At the HSE06 on r2SCAN geometries level, an In atom (with a share of the trapped electrons; neighbours O at 2.11, 2.14, 2.19 and 2.27 Å; nearest metal In at 2.87 Å; 4.05 Å from the defect) at interstitial H (charge -1; as a hydroxyl; nearest metals Zn at 2.5 Å, Zn at 2.6 Å, In at 2.7 Å, In at 2.7 Å and In at 2.8 Å) in a-In-Zn-O (cation ratio In:Zn = 5:1) (remark: such values missed their lab check, which had only other elements; a learned potential made the glass; it may ionize in a larger cell; metals trap two of the electrons, and in HSE06 such forms are almost never as stable as charge +1) shows a C_Q (e²qQ/h) of ¹¹⁵In of 211 MHz and an asymmetry ηQ of the quadrupole coupling tensor of 0.35.

At the HSE06 on r2SCAN geometries level, an In atom (with a share of the trapped electrons; neighbours O at 2.19, 2.21, 2.24, 2.30 and 2.42 Å; nearest metal In at 2.86 Å; 2.58 Å from the defect) at an O vacancy holding one H (charge -1; as H on metal; the missing O was bonded to 3 In; nearest metals In at 1.4 Å, In at 2.2 Å, In at 2.6 Å, In at 3.6 Å and Ga at 3.8 Å) in a-In–Ga–Zn–O with cation ratio In:Ga:Zn = 4:1:1 (remark: such values missed their lab check, which had only other elements; a learned potential made the glass; metals trap two of the electrons, and in HSE06 such forms are almost never as stable as charge +1; includes a lasting rearrangement of the glass; the sign means little, as η is near 1) shows a C_Q (e²qQ/h) of ¹¹⁵In of 240 MHz and an asymmetry ηQ of the quadrupole coupling tensor of 0.89.

According to HSE06 on r2SCAN geometries, an In atom (bonded to 6 O; 2.76 Å from the defect) at interstitial H (charge +1; as a hydroxyl; nearest metals In at 2.7 Å, In at 2.8 Å, Zn at 2.8 Å, In at 2.9 Å and In at 3.1 Å) in amorphous In-Zn oxide (In:Zn = 2:1) (remark: such values missed their lab check, which had only other elements; a learned potential made the glass) has a C_Q (e²qQ/h) of ¹¹⁵In of 124 MHz.

According to r2SCAN, an In atom (neighbours O at 2.05, 2.11, 2.16 and 2.19 Å; H at 1.88 Å; nearest metal In at 3.25 Å; 1.88 Å from the defect) at interstitial H (charge -1; as H on metal; nearest metals In at 1.9 Å, In at 2.7 Å, In at 2.9 Å, In at 3.1 Å and In at 3.2 Å) in amorphous form of In2O3 (remark: such values missed their lab check, which had only other elements; a learned potential made the glass; usually not the lowest form at this charge) has a C_Q (e²qQ/h) of ¹¹⁵In of 188 MHz and an asymmetry ηQ of the quadrupole coupling tensor of 0.70.

According to HSE06 on r2SCAN geometries, an In atom (bonded to 6 O; 3.88 Å from the defect) at an O vacancy (charge 0; the missing O was bonded to 1 In and 2 Ga; nearest metals In at 1.5 Å, Ga at 1.9 Å, In at 3.2 Å, Ga at 3.2 Å and Ga at 3.4 Å) in a-In-Ga-O (cation ratio In:Ga = 2:1) (remark: such values missed their lab check, which had only other elements; a learned potential made the glass; includes a lasting rearrangement of the glass) has a C_Q (e²qQ/h) of ¹¹⁵In of 347 MHz.

At the HSE06 on r2SCAN geometries level, an In atom (bonded to 5 O; to 6 O without the defect; 3.15 Å from the defect) at an O vacancy holding two H (charge +2; as one H on metal and a hydroxyl; the missing O was bonded to 2 In, 1 Ga and 1 Zn; nearest metals Zn at 1.8 Å, Ga at 1.9 Å, In at 2.8 Å, In at 2.8 Å and In at 3.2 Å) in amorphous In-Ga-Zn oxide (In:Ga:Zn = 3:2:1) (remark: such values missed their lab check, which had only other elements; a learned potential made the glass) shows a C_Q (e²qQ/h) of ¹¹⁵In of 347 MHz.

According to r2SCAN, an In atom (bonded to 6 O; to 5 O without the defect; 3.62 Å from the defect) at interstitial H (charge -1; as a hydroxyl; nearest metals Zn at 2.5 Å, In at 2.6 Å, In at 2.6 Å, Ga at 2.6 Å and In at 2.9 Å) in a-In–Ga–Zn–O with cation ratio In:Ga:Zn = 3:1:1 (remark: such values missed their lab check, which had only other elements; a learned potential made the glass; metals trap two of the electrons, and in HSE06 such forms are almost never as stable as charge +1; includes a lasting rearrangement of the glass) has a C_Q (e²qQ/h) of ¹¹⁵In of 258 MHz and an asymmetry ηQ of the quadrupole coupling tensor of 0.28.

According to r2SCAN, an In atom (neighbours O at 2.07, 2.12, 2.25, 2.25 and 2.35 Å; nearest metal Ga at 3.24 Å; 3.9 Å from the defect) at an O vacancy (charge +2; the missing O was bonded to 2 In and 1 Ga; nearest metals Ga at 2.0 Å, In at 2.5 Å, In at 3.0 Å, In at 3.2 Å and Ga at 3.4 Å) in a-In-Ga-O (cation ratio In:Ga = 3:1) (remark: such values missed their lab check, which had only other elements; a learned potential made the glass; includes a lasting rearrangement of the glass) has a C_Q (e²qQ/h) of ¹¹⁵In of -229 MHz and an asymmetry ηQ of the quadrupole coupling tensor of 0.40.

According to r2SCAN, an In atom (bonded to 5 O; 3.45 Å from the defect) at interstitial H (charge -1; as a hydroxyl; nearest metals In at 2.6 Å, In at 2.6 Å, In at 2.7 Å, In at 2.8 Å and In at 3.1 Å) in amorphous In-Ga-Zn oxide (In:Ga:Zn = 10:1:1) (remark: such values missed their lab check, which had only other elements; a learned potential made the glass; it may ionize in a larger cell; metals trap two of the electrons, and in HSE06 such forms are almost never as stable as charge +1) has a C_Q (e²qQ/h) of ¹¹⁵In of 247 MHz and an asymmetry ηQ of the quadrupole coupling tensor of 0.81.